Calculated properties

At the DFT (PBE) level, rhombohedral CdSSe4Zn4 in R3m, rhombohedral shows a compression modulus of 56 GPa.